Within r²SCAN, tetragonal EuPbSe₂ in P4/mmm, no. 123 is found to have a K_0 of 50 GPa.